First-principles data

Compound, System, Theory, Remark, ¹⁷O C_Q [MHz], EFG asymmetry parameter η
amorphous In-Ga-Zn oxide (In:Ga:Zn = 1:4:1), "O atom (of a hydroxyl; neighbours Ga at 2.02 Å (which has 5 O), Zn at 2.04 Å (3 O), In at 2.29 Å (6 O); H at 0.974 Å; 0.97 Å from the defect) at interstitial H (charge -1; as a hydroxyl; nearest metals Zn at 2.3 Å, Ga at 2.3 Å, In at 2.5 Å, Ga at 2.8 Å and Ga at 3.0 Å)", HSE06 on r2SCAN geometries, "such values missed their lab check; a learned potential made the glass; metals trap two of the electrons, and in HSE06 such forms are almost never as stable as charge +1", -5.20, 0.21